{"compound": "(10-10)-oriented In5Sr surface", "space_group": "P6/mmm, #191", "system": "4.5 Å thick film", "method": "HSEsol", "remark": "doubtful", "electronic density of states near the Fermi level (within about 0.2 eV) [states/eV per atom]": 0.502}
{"compound": "NbV6Mo2", "space_group": "C2/m", "method": "GAM", "electronic density of states near the Fermi level (within about 0.2 eV) [states/eV per atom]": 1.301}
{"compound": "(110)-oriented Ru5V4Zr surface", "space_group": "P4/mmm, #123", "system": "4.2 Å thick film", "method": "DFT (PBEsol)", "remark": "doubtful", "electronic density of states near the Fermi level (within about 0.2 eV) [states/eV per atom]": 1.123}
{"compound": "HfZrS2Te2", "space_group": "Cm", "method": "r2SCAN+D3(BJ)-ATM+SOC", "electronic density of states near the Fermi level (within about 0.2 eV) [states/eV per atom]": 0.083}
{"compound": "(110)-oriented Ag8Rh surface", "space_group": "I4/mmm, #139", "system": "12.0 Å thick film", "method": "LDA (VWN)", "electronic density of states near the Fermi level (within about 0.2 eV) [states/eV per atom]": 0.413}
{"compound": "(101)-oriented Fe8Si surface", "space_group": "I4/mmm, #139", "system": "6.2 Å thick film", "method": "r2SCAN meta-GGA", "remark": "doubtful: this method may have relaxed the cell to another structure than the given one", "electronic density of states near the Fermi level (within about 0.2 eV) [states/eV per atom]": 0.632}
{"compound": "Y5AgIn4", "space_group": "P4/mmm", "system": "(110) surface, 10.0 Å film", "method": "BLYP", "electronic density of states near the Fermi level (within about 0.2 eV) [states/eV per atom]": 0.839}
{"compound": "Al2GaLaPd", "system": "film, in (100) orientation,, ~9 Å slab cut parallel to {100} of the tetragonal parent structure, with In occupying the outermost Al sites", "method": "HSE06 hybrid DFT", "electronic density of states near the Fermi level (within about 0.2 eV) [states/eV per atom]": 0.623}
{"compound": "TiVW", "space_group": "P4/nmm", "system": "(100) surface, 10.8 Å film", "method": "DFT (PBEsol)", "electronic density of states near the Fermi level (within about 0.2 eV) [states/eV per atom]": 1.276}
{"compound": "IrCu", "space_group": "C2/m", "system": "(100) surface, 10.7 Å film", "method": "r2SCAN+SOC", "electronic density of states near the Fermi level (within about 0.2 eV) [states/eV per atom]": 1.097}
{"compound": "TiRuCoGe", "space_group": "F-43m", "system": "(110) surface, 6.3 Å film", "method": "DFT (PBEsol)", "electronic density of states near the Fermi level (within about 0.2 eV) [states/eV per atom]": 0.589, "maximum local spin moment [μ_B]": 0.000}
{"compound": "Ti3W2Zn", "system": "(110) film, about 9 Å thick", "method": "BEEF-vdW", "electronic density of states near the Fermi level (within about 0.2 eV) [states/eV per atom]": 1.317}
{"compound": "(10-11)-oriented Fe4Ni surface", "space_group": "R-3m, #166", "system": "4.2 Å thick film", "method": "BEEF-vdW", "electronic density of states near the Fermi level (within about 0.2 eV) [states/eV per atom]": 1.084, "spin polarisation in the vicinity of the Fermi level [%]": -71.21, "maximum local spin moment [μ_B]": 2.848}
{"compound": "Hf4ZrC2N3", "space_group": "C2/m", "method": "TM", "electronic density of states near the Fermi level (within about 0.2 eV) [states/eV per atom]": 0.233}
{"compound": "Au4GaHf", "space_group": "Cmmm, #65", "method": "TASK", "electronic density of states near the Fermi level (within about 0.2 eV) [states/eV per atom]": 0.224}
{"compound": "Au6In3Sb2", "space_group": "P21/c", "system": "(001) surface, 4.9 Å film", "method": "OFR2", "remark": "doubtful: the cells may differ in a second way, such as a distortion that only some of them made, so their differences needn't come from the stated change", "electronic density of states near the Fermi level (within about 0.2 eV) [states/eV per atom]": 0.277}